* RbGaHfBr6 (space group #163): r2SCAN+rVV10 electron effective mass m_n* (density of states) 19 m_e, N_C (300 K) 2.1e+21 cm^-3, ΔE to next CB 0.00 eV, hole mass 11 m_e, hole DOS effective mass 18 m_e, effective density of states for holes at T = 300 K 1.9e+21 cm^-3
* Rb2Ca2BiAs (space group #99): r2SCAN+rVV10 electron effective mass m_n* (density of states) 0.22 m_e, N_C (300 K) 2.6e+18 cm^-3, ΔE to next CB 0.91 eV, hole mass 2.5 m_e, hole DOS effective mass 12 m_e, effective density of states for holes at T = 300 K 1.1e+21 cm^-3
* Sr2LaNbO6 (space group C2/m): r2SCAN meta-GGA electron effective mass m_n* (density of states) 2.3 m_e, N_C (300 K) 8.5e+19 cm^-3, ΔE to next CB 0.25 eV, hole mass 3.5 m_e, hole DOS effective mass 4.0 m_e, effective density of states for holes at T = 300 K 2e+20 cm^-3
* RbGd3F10 (space group P63mc): r2SCAN meta-GGA electron effective mass m_n* (density of states) 38 m_e, N_C (300 K) 5.9e+21 cm^-3, energy separation to the next conduction band of the same spin 0.00 eV, hole mass 37 m_e, hole DOS effective mass 13 m_e, effective density of states for holes at T = 300 K 1.2e+21 cm^-3
* C15H13ClO4 (space group #2): r2SCAN+rVV10 electron effective mass m_n* (density of states) 4.7 m_e, N_C (300 K) 2.6e+20 cm^-3, ΔE to next CB 0.13 eV, hole mass 20 m_e, hole DOS effective mass 10 m_e, effective density of states for holes at T = 300 K 8e+20 cm^-3
* Rb3AuO (space group #194): r2SCAN+rVV10 electron effective mass m_n* (density of states) 2.1 m_e, N_C (300 K) 7.7e+19 cm^-3, ΔE to next CB 0.12 eV, hole mass 6.5 m_e, hole DOS effective mass 10 m_e, effective density of states for holes at T = 300 K 7.9e+20 cm^-3
* Ba2Ag5BiS6 (space group C2/m): r2SCAN meta-GGA electron effective mass m_n* (density of states) 1.8 m_e, N_C (300 K) 6.1e+19 cm^-3, ΔE to next CB 0.20 eV, hole mass 1.7 m_e, hole DOS effective mass 1.9 m_e, effective density of states for holes at T = 300 K 6.6e+19 cm^-3
* MgCdTeSe (space group #9): r2SCAN+rVV10 electron effective mass m_n* (density of states) 0.17 m_e, N_C (300 K) 1.7e+18 cm^-3, ΔE to next CB 1.12 eV, hole mass 0.73 m_e, hole DOS effective mass 1.0 m_e, effective density of states for holes at T = 300 K 2.5e+19 cm^-3
* TlCuPuSe3 (space group Cmcm): r2SCAN+rVV10 electron effective mass m_n* (density of states) 7.9 m_e, N_C (300 K) 5.6e+20 cm^-3, energy separation to the next conduction band of the same spin 0.00 eV, separation between the spin-up and spin-down conduction band minima 1.39 eV, hole mass 2.9 m_e, hole DOS effective mass 3.6 m_e
* Pb2In(PO4)(P2O7) (space group #14): r2SCAN meta-GGA electron effective mass m_n* (density of states) 4.5 m_e, N_C (300 K) 2.4e+20 cm^-3, ΔE to next CB 0.00 eV, hole mass 12 m_e, hole DOS effective mass 7.5 m_e, effective density of states for holes at T = 300 K 5.1e+20 cm^-3
* NaNdSe2 (space group R-3m): r2SCAN+rVV10 electron effective mass m_n* (density of states) 1.2 m_e, N_C (300 K) 3.4e+19 cm^-3, ΔE to next CB 2.41 eV, hole mass 1.1 m_e, hole DOS effective mass 3.3 m_e, effective density of states for holes at T = 300 K 1.5e+20 cm^-3
* FrPt2Se3 (space group #166): r2SCAN+rVV10 electron effective mass m_n* (density of states) 1.0 m_e, N_C (300 K) 2.6e+19 cm^-3, ΔE to next CB 0.53 eV, hole mass 1.9 m_e, hole DOS effective mass 7.6 m_e, effective density of states for holes at T = 300 K 5.3e+20 cm^-3
* Tl2PbHfS4 (space group #15): r2SCAN+rVV10 electron effective mass m_n* (density of states) 0.32 m_e, N_C (300 K) 4.6e+18 cm^-3, ΔE to next CB 0.88 eV, hole mass 0.40 m_e, hole DOS effective mass 0.42 m_e, effective density of states for holes at T = 300 K 6.9e+18 cm^-3
* RbSeBr3 (space group #1): r2SCAN+rVV10 electron effective mass m_n* (density of states) 3.6 m_e, N_C (300 K) 1.7e+20 cm^-3, ΔE to next CB 0.44 eV, hole mass 5.5 m_e, hole DOS effective mass 6.5 m_e, effective density of states for holes at T = 300 K 4.2e+20 cm^-3
* C4H8Cl3GaO (space group P21/m): r2SCAN+rVV10 electron effective mass m_n* (density of states) 1.3 m_e, N_C (300 K) 3.6e+19 cm^-3, ΔE to next CB 0.33 eV, hole mass 8.3 m_e, hole DOS effective mass 11 m_e, effective density of states for holes at T = 300 K 9.7e+20 cm^-3
* Mg2TiTa2O8 (space group #15): r2SCAN+U electron effective mass m_n* (density of states) 8.1 m_e, N_C (300 K) 5.8e+20 cm^-3, energy separation to the next conduction band of the same spin 0.02 eV, hole mass 15 m_e, hole DOS effective mass 16 m_e, effective density of states for holes at T = 300 K 1.6e+21 cm^-3
* CaH4I2O10·4H2O (space group #15): r2SCAN+rVV10 electron effective mass m_n* (density of states) 0.86 m_e, N_C (300 K) 2e+19 cm^-3, ΔE to next CB 0.43 eV, hole mass 13 m_e, hole DOS effective mass 13 m_e, effective density of states for holes at T = 300 K 1.2e+21 cm^-3
* K2PrBiS4 (space group #10): r2SCAN+rVV10 electron effective mass m_n* (density of states) 0.84 m_e, N_C (300 K) 1.9e+19 cm^-3, ΔE to next CB 0.29 eV, hole mass 1.1 m_e, hole DOS effective mass 3.3 m_e, effective density of states for holes at T = 300 K 1.5e+20 cm^-3
* La(SeO4)F (space group C2/m): r2SCAN meta-GGA electron effective mass m_n* (density of states) 3.0 m_e, N_C (300 K) 1.3e+20 cm^-3, ΔE to next CB 0.43 eV, hole mass 7.7 m_e, hole DOS effective mass 9.4 m_e, effective density of states for holes at T = 300 K 7.2e+20 cm^-3
* LaScF6 (space group #225): r2SCAN meta-GGA electron effective mass m_n* (density of states) 43 m_e, N_C (300 K) 7.2e+21 cm^-3, ΔE to next CB 0.00 eV, hole mass 6.7 m_e, hole DOS effective mass 24 m_e, effective density of states for holes at T = 300 K 3e+21 cm^-3
* Ba2GaAlTe5 (space group #36): r2SCAN+rVV10 electron effective mass m_n* (density of states) 0.54 m_e, N_C (300 K) 1e+19 cm^-3, ΔE to next CB 0.19 eV, hole mass 0.59 m_e, hole DOS effective mass 0.83 m_e, effective density of states for holes at T = 300 K 1.9e+19 cm^-3
* SrAsO3 (space group #1): r2SCAN meta-GGA electron effective mass m_n* (density of states) 1.1 m_e, N_C (300 K) 3e+19 cm^-3, ΔE to next CB 1.53 eV, hole mass 5.8 m_e, hole DOS effective mass 12 m_e, effective density of states for holes at T = 300 K 1.1e+21 cm^-3
* Ba2SnS4 (space group #40): r2SCAN+rVV10 electron effective mass m_n* (density of states) 0.67 m_e, N_C (300 K) 1.4e+19 cm^-3, ΔE to next CB 0.06 eV, hole mass 1.5 m_e, hole DOS effective mass 1.5 m_e, effective density of states for holes at T = 300 K 4.8e+19 cm^-3
* TcBr4 (space group P2/c): r2SCAN+rVV10 electron effective mass m_n* (density of states) 4.1 m_e, N_C (300 K) 2.1e+20 cm^-3, energy separation to the next conduction band of the same spin 0.00 eV, hole mass 4.2 m_e, hole DOS effective mass 6.9 m_e, effective density of states for holes at T = 300 K 4.6e+20 cm^-3
* CaFeGaO4 (space group Cmcm): r2SCAN+U electron effective mass m_n* (density of states) 7.9 m_e, N_C (300 K) 5.5e+20 cm^-3, energy separation to the next conduction band of the same spin 0.00 eV, hole mass 3.1 m_e, hole DOS effective mass 5.5 m_e, effective density of states for holes at T = 300 K 3.2e+20 cm^-3
* YMg2Ti3S8 (space group #166): r2SCAN meta-GGA electron effective mass m_n* (density of states) 2.8 m_e, N_C (300 K) 1.2e+20 cm^-3, energy separation to the next conduction band of the same spin 0.00 eV, hole mass 4.0 m_e, hole DOS effective mass 8.0 m_e, effective density of states for holes at T = 300 K 5.6e+20 cm^-3
* C13H15ClO7 (space group #1): r2SCAN+rVV10 electron effective mass m_n* (density of states) 3.7 m_e, N_C (300 K) 1.8e+20 cm^-3, ΔE to next CB 0.60 eV, hole mass 4.8 m_e, hole DOS effective mass 5.2 m_e, effective density of states for holes at T = 300 K 3e+20 cm^-3
* SrMn2AsP (space group #107): r2SCAN meta-GGA electron effective mass m_n* (density of states) 1.5 m_e, N_C (300 K) 4.5e+19 cm^-3, energy separation to the next conduction band of the same spin 0.42 eV, hole mass 1.0 m_e, hole DOS effective mass 2.2 m_e, effective density of states for holes at T = 300 K 8.2e+19 cm^-3
* K2SrGeO4 (space group #82): r2SCAN meta-GGA electron effective mass m_n* (density of states) 0.44 m_e, N_C (300 K) 7.3e+18 cm^-3, ΔE to next CB 3.23 eV, hole mass 9.9 m_e, hole DOS effective mass 19 m_e, effective density of states for holes at T = 300 K 2.1e+21 cm^-3
* CsHoSnCl6 (space group P312): r2SCAN+rVV10 electron effective mass m_n* (density of states) 3.3 m_e, N_C (300 K) 1.5e+20 cm^-3, ΔE to next CB 0.09 eV, hole mass 9.4 m_e, hole DOS effective mass 10 m_e, effective density of states for holes at T = 300 K 8.1e+20 cm^-3
* Ca2B2O5 (space group #19): r2SCAN meta-GGA electron effective mass m_n* (density of states) 0.55 m_e, N_C (300 K) 1e+19 cm^-3, ΔE to next CB 0.14 eV, hole mass 8.6 m_e, hole DOS effective mass 9.2 m_e, effective density of states for holes at T = 300 K 7e+20 cm^-3
* SiTe2 (space group #72): r2SCAN+rVV10 electron effective mass m_n* (density of states) 0.39 m_e, N_C (300 K) 6e+18 cm^-3, ΔE to next CB 2.06 eV, hole mass 0.89 m_e, hole DOS effective mass 1.7 m_e, effective density of states for holes at T = 300 K 5.4e+19 cm^-3